Simulation summary

B2NAs (space group P-4m2), +0.5% biaxial strain in the (110) plane by DFT-LDA -> calculated band gap 0.00 eV